Simulation summary

When Pb2FeNbO6 (Fm-3m, No. 225) is calculated with PBE+U, the formation energy is -2.08 eV atom⁻¹. We ran r²SCAN on Ti2InC MAX phase (under biaxial strain of +1.5% in the (11-20) plane) and found that its density of states within about 0.2 eV of the Fermi energy is 0.290 states/eV per atom. When FePt2 (P-3m1, No. 164) is calculated with rVV10, the density of states within about 0.2 eV of the Fermi energy is 0.828 states/eV per atom, the mean Fermi velocity ⟨vF⟩ is 4.727 10⁵ m/s, the degree of spin polarisation around EF is -37.24 % and the maximum site-projected spin moment is 2.997 Bohr magnetons. Experimentally, unstrained CoFe (phase not stated) has a saturation moment per atom of 2.4 μB (293 K). When CoFe (R-3m) (+1.5% uniaxial strain along [0001]) is calculated with r²SCAN, the magnetic moment per atom is 2.23 μB per atom. We ran PBE+U on CdMnTi2O6 (R3, No. 146) (+1.2% [11-20]/[0001] shear strain) and found that its maximum site-projected spin moment is 4.618 Bohr magnetons. We ran GGA-PBE on TiV (Pm-3m, No. 221) (remark: doubtful) and found that its volume per atom is 15.2 A^3/atom. We ran GGA-PBEsol on CuCrHfSe4 (P2/m, No. 10) (ε_[001] = -1%, uniaxial) and found that its a-axis lattice constant is 6.251 Å, its length of lattice vector b is 3.681 Å, its c lattice constant is 11.80 Å, its mass density is 7.463 g/cm3, its mean NN distance is 2.531 Å and its shortest Cu–neighbor distance in the first coordination shell is 2.473 Å. When Ge2BiSb3Te8 (R3m, No. 160) (under biaxial strain of +0.5% in the (0001) plane) is calculated with PET-MAD-S 1.6 (machine-learned potential), the E_strained − E_unstrained is 0.216 meV/atom and the average in-plane stress (tensile positive) is 0.234 GPa.